crystal; symmetry; system; theory; root-mean-square displacement of Co along one axis at 298 K by r2SCAN [Å]
Hf6CoSb2; P-62m; element: Co; r2SCAN, harmonic; 0.083